DFT results

When the reaction [C2H3O2]* + WF6 → F* + [C2H3O2]WF5* at a full inhibitor layer of acetic acid (bound by AcOH → C2H3O2* + ½ H2; 7.4 per nm²), less one molecule per cell, on clean W(110) surface (1.48 nm² cell) is calculated with rev-vdW-DF2//r²SCAN+rVV10 (remark: not checked against measurements; a higher saddle may lie on the way; an unconfirmed saddle), the ETS − E(separated reactants) is 2.06 eV.
We ran transition-state theory on optB88-vdW//r²SCAN+rVV10 on HfCl4 adsorbed on a full inhibitor layer of aniline (bound by aniline → C6H6N* + H*; 1.7 per nm²), less one molecule per cell, on clean a-HfO₂ surface (1.19 nm² cell) (remark: not checked against measurements; one patch of a glass that a learned potential made; the reference layer relaxed to a lower form; with estimated vibrations) and found that its Arrhenius activation energy Ea,des for desorption of the intact molecule, T = 250 °C is 2.70 eV, its lg(k_des/s⁻¹), molecular desorption, T = 150 °C is -15.1, its lg(k_des/s⁻¹), molecular desorption, T = 250 °C is -8.9 and its lg(k_des/s⁻¹), molecular desorption, T = 350 °C is -4.7.